Calculated properties

clean AlN(10-10) surface, surface Al atom (bonded to 3 N, and to C of the adsorbate; 0.1 Å above the adsorbate-free surface's top heavy atom; one of 2 alike) beside reacted InMe3 (split into CH3In (on N) and 2 × CH3 (on Al)), coverage 1.08 per nm² by r²SCAN+rVV10 (remark: other products may be lower) -> min. Al-N bond distance 1.89 Å, d_max(Al–N) 1.92 Å, distance from surface Al to the bonded C atom of the adsorbate 2.01 Å